Calculated properties

SiO2 on Si(001) (model 3), Si dangling bond (backed by three Si, a centre of the Pb family) with added CH3 near the interface, 0.9 Å into the Si from interface 1 | r2SCAN meta-GGA (remark: one site in one model; shallow levels aren't counted; a lower structure may be missing; its depth differs with its charge) | stable defect charge state q from VBM to CBM of Si 0.00 e